First-principles data

According to r²SCAN, Ca3Ga3Ge3O14 [P321] has a shear elastic modulus of 37 GPa and a Young modulus of 101 GPa. At the r2SCAN+rVV10 level, Cs2HgBe11NiHf12Te12 [P1] shows a shear elastic modulus of 28 GPa and a Young modulus of 67 GPa. According to r²SCAN, Ti3VO6 [Cc] has a shear elastic modulus of 79 GPa and a Young modulus of 209 GPa. At the r2SCAN+U+rVV10 level, PbCu2O4 [I41/a] shows a shear elastic modulus of 62 GPa and a Young modulus of 165 GPa.